Computed values

| formula | symmetry | case | theory | remark | result | experiment |
|---|---|---|---|---|---|---|
| monoclinic Ag2 Ge1 Hg1 S2 Te2 | C2 | antimony incorporated on the tellurium sublattice (SbTe) | the study of a defect (r2SCAN+rVV10, against HSE06's band edges) | - | E_f(defect) at EF = (EV + EC)/2 for the most favorable chemical potentials 0.60 eV | - |
| monoclinic ordered Ba0.25Ca1.75Zr3O8 | Cm | - | HSE06 | - | theoretical bandgap 5.4 eV | - |
| HfMoGe | Pnma | (001) surface | r²SCAN | - | specific surface energy 2.3 J m-2 | - |
| gamma-TiAl | P4/mmm | - | r2SCAN+rVV10 | - | mean atomic volume 16 Å^3/atom | - |
| zinc-blende CdS | F-43m | - | G0W0 with spin-orbit coupling | - | theoretical bandgap 2.3 eV | band gap = 2.42 eV (sphalerite, 298 K) |
| tetragonal Ru2 Si1 W1 | P4/mmm | - | r²SCAN | - | incompressibility 312 GPa | - |
| rhombohedral Ba2 Ga1 Pt1 | R3m | - | r2SCAN+rVV10 | the magnetic order is undecided | largest local moment 0.06 Bohr magnetons; μ0M 0.06 T; unsigned degree of spin polarisation at EF 15 % | - |
| rhombohedral Ga1 P1 S1 Zn1(01-18) surface | R3m | - | r2SCAN+rVV10 | - | specific surface energy 0.9 J m-2 | - |
| rhombohedral Pd1 S32 Ti15 | R3m | - | r²SCAN | - | mean atomic volume 20 Å^3/atom | - |
| spinel Y2MgS4 | Fd-3m | - | HSE06 | - | theoretical smallest direct gap 2.77 eV; theoretical band gap in the presence of spin-orbit coupling 2.73 eV | Y2MgS4 (phase not stated): band gap = 2.38 eV (monoclinic) |
| orthorhombic Ga3 O1 Sr6 | Cmc21 | - | r²SCAN | - | ρ 3.57 g/cm3; E_compound − E_competing phases 112 meV per atom; energy of cohesion 3.01 eV per atom; total density of states (TDOS) at EF 0.34 per eV per atom | - |
| rhombohedral Sb1 Si1 Te3 | R-3 | - | the study of doping limits (r2SCAN+rVV10, against HSE06's band edges) | - | EF − EV at the p-type doping limit -0.52 eV | - |
| ZrPtAl | P-62m | (11-21) surface | r²SCAN | - | energy of fluorine adsorption with the regularized-restored SCAN (r²SCAN) functional -2.479 eV | - |
| orthorhombic As1 Mg2 N3 | Cmc21 | - | HSE06 | - | theoretical smallest direct gap 4.29 eV; theoretical band gap in the presence of spin-orbit coupling 4.16 eV; ρ 3.85 g/cm3; E_compound − E_competing phases -87 meV per atom | - |
| rhombohedral SnTe(01-12) surface | - | - | r²SCAN | - | specific surface energy 0.2 J m-2 | - |
| tetragonal Na4 Np1 O5 | I4/m | - | r2SCAN+U | - | rigidity modulus 40 GPa; E-modulus 96 GPa | - |
| orthorhombic O3 Si1 Zn1 | Cmme | - | HSE06 | - | theoretical smallest direct gap 5.82 eV; ρ 3.35 g/cm3; E_compound − E_competing phases 32 meV per atom | O3 Si1 Zn1 (amorphous): density = 3.86 g/cm³ (glass) |
| rhombohedral Pb4 Se5 Sn1 | R-3m | - | r2SCAN+rVV10 | - | formation energy from the elements -0.6 eV per atom | - |
| Lu2MnCo2 | Immm | (001) surface | r²SCAN | - | specific surface energy 1.4 J m-2 | - |
| triclinic ordered Zr0.125Ti0.875NbSbO6(1 1 0) surface | P1 | - | r²SCAN | - | specific surface energy 0.9 J m-2 | - |
| zincblende MgTe | - | - | HSE06 | - | net magnetization 0.0 μB per atom | - |
| zinc-blende InAs | - | interstitial lithium atom (Li_i) | a hydrogen-like model (on r2SCAN+rVV10's band mass) | a hydrogen-like estimate | donor level below the CBM 0.00 eV; depth ΔE of the deepest defect level from the closer of Ec and Ev 0.00 eV | - |
| tetragonal Cr1 Pd5 Pt1 Te2 | I4mm | - | r²SCAN | - | largest local moment 3.46 Bohr magnetons; μ0M 0.00 T; unsigned degree of spin polarisation at EF 0.00 %; magnetic energy difference ΔE = E_other − EFM (lowest-energy other order) -70 meV per magnetic atom | - |
| orthorhombic Ba3 Sb4 | Fdd2 | - | r2SCAN+rVV10 | - | ρ 5.38 g/cm3; E_compound − E_competing phases -1 meV per atom; energy of cohesion 3.64 eV per atom | - |